First-principles data

## bare TiN(100), reaction RuCpEt(CO)2 → Ru(C5H5)(CO)2* + Et* (RuCpEt(CO)2 = dicarbonyl(cyclopentadienyl)(ethyl)ruthenium) at a full inhibitor layer of bis(dimethylamino)dimethylsilane (bound by SiMe2(NMe2)2 → SiC4H12N* + C2H6N*; 1.1 per nm²), 1.78 nm² cell
optB88-vdW//r²SCAN+rVV10 results
remark: not checked against measurements; its electronic state is in doubt; other bonds change too; the inhibitors move aside, over an unknown barrier
ΔE‡ relative to the separated reactants: 0.59 eV
E_a from the adsorbed state: 1.54 eV
change in transition-state energy due to the inhibitor (inhibited − uninhibited, most favorable site on each): 0.88 eV
reaction energy before product desorption, relative to the separated reactants: -0.48 eV

## amorphous Al2O3 surface with an OH density of 7.2 nm⁻², reaction O-[C5H10F3Si]* + MoO2Cl2 → O-MoOCl2(O[C5H10F3Si])* at a full inhibitor layer of (dimethylamino)dimethyl(3,3,3-trifluoropropyl)silane (bound by SiMe2(C2H4CF3)(NMe2) + H* → SiC5H10F3* + C2H7N; 1.8 per nm²), lateral cell area: 1.11 nm²
rev-vdW-DF2//r²SCAN+rVV10 results
remark: not checked against measurements; one patch of a glass that a learned potential made; the slab has a lower form
ΔE‡ relative to the separated reactants: 0.76 eV
E_a from the adsorbed state: 1.13 eV
reaction energy before product desorption, relative to the separated reactants: -0.42 eV

## amorphous HfO2 surface with an OH density of 6.7 nm⁻², reaction O-[C3H9Si]* + ZnEt2 → O-ZnEt* + [C3H9Si]Et (ZnEt2 = diethylzinc) at a full inhibitor layer of (dimethylamino)trimethylsilane (bound by SiMe3(NMe2) + H* → SiC3H9* + C2H7N; 2.5 per nm²), less one molecule per cell,, lateral cell area: 1.19 nm²
ωB97M-V//r²SCAN+rVV10 results
remark: not checked against measurements; one patch of a glass that a learned potential made
ΔE‡ relative to the separated reactants: 1.08 eV
E_a from the adsorbed state: 2.12 eV
reaction energy before product desorption, relative to the separated reactants: -0.29 eV
ΔE, separated reactants → separated products: 0.13 eV

## clean Cu(111) surface, reaction [C8H20NSi]* + Ru(EtCp)2 → EtCp* + [C8H20NSi]Ru(EtCp)* (Ru(EtCp)2 = bis(ethylcyclopentadienyl)ruthenium) at a full inhibitor layer of butyl(dimethylamino)dimethylsilane (bound by SiMe2(nBu)(NMe2) → SiC8H20N* + ½ H2; 1.3 per nm²), lateral cell area: 1.48 nm²
r²SCAN+rVV10 results
remark: not checked against measurements; an unconfirmed saddle
ΔE‡ relative to the separated reactants: 1.96 eV
E_a from the adsorbed state: 2.86 eV